Computed values

Formula; Space group; Theory; Remark; Energy of mixing from SrGa6 and SrAl6 in the P4/mmm structure [meV/atom]
SrAl5Ga; P4mm; r2SCAN-L; doubtful: it includes the strain energy of another functional's geometry; -23.14
SrAlGa5; P4mm; PBEsol; doubtful: the cell and its end members may not have kept one structure; 7.103